r2SCAN-L gives tetragonal rutile O2Sn (-1.2% biaxial strain in the (100) plane) an energy relative to the unstrained structure of 2.877 meV atom⁻¹ and an average in-plane stress (tensile positive) of -3.127 GPa.

LDA predicts that herzenbergite (SSn) (+2% biaxial strain in the (100) plane) has an energy relative to the unstrained structure of 5.100 meV atom⁻¹ and an average in-plane stress (tensile positive) of 1.680 GPa.

r2SCAN+rVV10 predicts that AgAl2NiRu (space group I4mm) (+0.75% biaxial strain in the (001) plane) has an energy relative to the unstrained structure of 1.203 meV atom⁻¹ and an average in-plane stress (tensile positive) of 1.902 GPa.

r2SCAN gives AlGa2N3 (space group Imm2) (-1% biaxial strain in the (001) plane) an energy relative to the unstrained structure of 2.136 meV atom⁻¹ and an average in-plane stress (tensile positive) of -2.959 GPa.

WC gives MgScNO (space group P4/mmm) (+1.2% uniaxial strain along [001]) an energy relative to the unstrained structure of 1.409 meV atom⁻¹ and a uniaxial stress σ (positive in tension) of 3.487 GPa.

PET-MAD-S 1.6 (machine-learned potential) gives ordered Hf0.5Ti0.5SiS4 (space group I-4m2) (-2.25% uniaxial strain along [100], other dimensions held) an energy relative to the unstrained structure of 4.454 meV atom⁻¹ and a uniaxial stress σ (positive in tension) of -3.231 GPa.

r2SCAN predicts that MgYScHfO6 (space group R3) (-1.2% biaxial strain in the (0001) plane) has an energy relative to the unstrained structure of 3.940 meV atom⁻¹ and an average in-plane stress (tensile positive) of -4.365 GPa.

PBEsol gives Hf3O8Sn (space group I-42m) (+2.4% biaxial strain in the (001) plane) an energy relative to the unstrained structure of 20.33 meV atom⁻¹ and an average in-plane stress (tensile positive) of 11.80 GPa.

PBEsol predicts that BeS2Zn (space group P-4m2) (-1.5% uniaxial strain along [001]) has an energy relative to the unstrained structure of 1.086 meV atom⁻¹ and a uniaxial stress σ (positive in tension) of -1.251 GPa.

PET-OMat-S (machine-learned potential) gives V3W5 (space group Im-3m) (-1.5% biaxial strain in the (110) plane) an energy relative to the unstrained structure of 7.502 meV atom⁻¹ and an average in-plane stress (tensile positive) of -5.530 GPa.

r2SCAN predicts that Sn7Se2Te5 (space group C2/m) (+4.5% shear strain between [100] and [010]) has an energy relative to the unstrained structure of 10.01 meV atom⁻¹ and a tangential stress of 2.304 GPa.

r2SCANh predicts that Al3In3NP5 (space group P3m1) (+1.5% uniaxial strain along [1-100]) has an energy relative to the unstrained structure of 1.888 meV atom⁻¹ and a uniaxial stress σ (positive in tension) of 1.859 GPa.

PET-OMat-S (machine-learned potential) gives 8H-CSi (space group P63mc) (+0.5% biaxial strain in the (0001) plane) an energy relative to the unstrained structure of 0.920 meV atom⁻¹ and an average in-plane stress (tensile positive) of 2.783 GPa.

BEEF-vdW gives ordered InGa0.5Al0.5Sb0.5As2.5 (space group Cm) (+1.5% uniaxial strain along [001]) an energy relative to the unstrained structure of 0.916 meV atom⁻¹ and a uniaxial stress σ (positive in tension) of 0.715 GPa.

r2SCAN+D3(BJ) predicts that Hf2PtSSe3Te2 (space group Cm) (+1% biaxial strain in the (001) plane) has an energy relative to the unstrained structure of 1.947 meV atom⁻¹ and an average in-plane stress (tensile positive) of 1.222 GPa.

PBEsol gives ordered Cs0.5Rb0.5AlS2 (space group C2) (-2% uniaxial strain along [010]) an energy relative to the unstrained structure of 0.712 meV atom⁻¹ and a uniaxial stress σ (positive in tension) of -0.399 GPa.